First-principles data

PBE+D3(BJ) gives WMoS4 (space group P-6m2) (+1% biaxial strain in the (0001) plane) a strain along the (0001) plane normal of -0.348 %. r2SCAN predicts that InGa2Al3As6 (space group Pm) has a density of 4.582 g/cm^3, an average nearest-neighbor distance ⟨d_NN⟩ of 2.464 Å, an a-axis lattice constant of 7.032 Å, a lattice parameter b of 4.064 Å, a unit-cell edge length c of 9.953 Å and an angle between the a and c axes of the conventional cell of 90.01 deg. PBE predicts that In4Sn (space group C2/m) ((001)-plane biaxial strain: +1.5%) (remark: doubtful) has a longest In bond length in the first coordination shell of 3.641 Å. optB86b-vdW gives GaB3N2P2 (space group Pmm2) (4 GPa) a calculated E_gap of 0.5 eV.